First-principles data

| compound | system | method | remark | NQCC C_Q for ¹⁷O [MHz] |
|---|---|---|---|---|
| low-density amorphous InGaZnO₄ (4.75 g/cm³) | O atom (bonded to 3 In at 2.12 to 2.38 Å), defect-free, quenched sample 3 | HSE06 on r2SCAN geometries | such values missed their lab check; a learned potential made the glass | 5.99 |